- PF5 (P63/mmc): DFT-r2SCAN (remark: doubtful) harmonic mean of the directional hole effective masses 8.135 mₑ
- ordered GeS0.5Se0.5 (P2_1/m, No. 11): TASK harmonic mean of the directional hole effective masses 0.589 mₑ
- ordered Mg0.5Zn0.5GeO3 (R3, No. 146), +1.2% [11-20] uniaxial strain: DFT-PBEsol harmonic mean of the directional hole effective masses 2.191 mₑ, elastic strain energy 1.103 meV per atom, uniaxial stress (tension positive) 3.251 GPa
- BaSr2Ti2SnO9 (P3m1, No. 156), +2% isotropic strain within the (11-20) plane: DFT-PBE (remark: doubtful) harmonic mean of the directional hole effective masses 1.251 mₑ
- ordered CuIn0.5Al0.5Te2 (I-4, No. 82): BLYP+D3 harmonic mean of the directional hole effective masses 0.155 mₑ
- HfZr3S8 (I-42m): DFT-PBE harmonic mean of the directional hole effective masses 0.477 mₑ
- MgGe2ZrO5 (P3m1, No. 156), +0.75% isotropic strain within the (0001) plane: r2SCAN+rVV10 harmonic mean of the directional hole effective masses 4.161 mₑ, elastic strain energy 1.432 meV per atom, mean in-plane stress σ_∥ (positive = tensile) 2.022 GPa
- AlB7N8 (Imm2, No. 44), external pressure of 2 GPa: DFT (LDA) (remark: doubtful) harmonic mean of the directional hole effective masses 1.282 mₑ